Calculated properties

Task: estimate the r2SCAN meta-GGA result for Cs$_{2}$ClBr (P4/mmm) (+3.6% (001) biaxial strain).
Answer: energy relative to the unstrained cell 10.45 meV/atom and mean in-plane stress, positive in tension 1.219 GPa

Task: estimate the PET-OMat-S (machine-learned potential) result for Ru4GeSi3 (R3) (+1.5% biaxial strain in the (11-20) plane).
Answer: energy relative to the unstrained cell 6.331 meV/atom and mean in-plane stress, positive in tension 4.884 GPa

Task: estimate the DFT (PBE) result for In$_{3}$GaP$_{4}$ (P-4m2) (+0.8% (001) biaxial strain).
Answer: energy relative to the unstrained cell 0.889 meV/atom and mean in-plane stress, positive in tension 0.724 GPa

Q: What does SevenNet-0 (machine-learned potential) give for InAlN$_{2}$ (P3m1) (-0.75% (0001) biaxial strain)?
A: The energy relative to the unstrained cell is 1.549 meV/atom and the mean in-plane stress, positive in tension is -2.519 GPa.

Task: estimate the PBE+D3(BJ)-ATM result for LiScS2 (R-3m) (-1% biaxial strain in the (0001) plane).
Answer: energy relative to the unstrained cell 1.742 meV/atom and mean in-plane stress, positive in tension -1.653 GPa

Task: estimate the DFT-LDA result for sphalerite (ZnS) (+0.5% (111) biaxial strain).
Answer: energy relative to the unstrained cell 0.476 meV/atom and mean in-plane stress, positive in tension 0.804 GPa

Task: estimate the Stillinger-Weber (force field) result for Zn$_{4}$S$_{3}$Se (P3m1) (+1.5% (0001) biaxial strain, out-of-plane dimension fixed).
Answer: energy relative to the unstrained cell 5.178 meV/atom and mean in-plane stress, positive in tension 2.640 GPa

Task: estimate the DFT (PBE) result for a 2D slab of C (both in-plane lattice constants changed by -1.2%).
Answer: energy relative to the unstrained cell 10.11 meV/atom and mean in-plane stress, positive in tension -5.266 N/m